DFT results

Compound, Symmetry, Functional, Compression modulus [GPa]
Fe2P-type Pt2Ge, P-62m, PBEsol, 207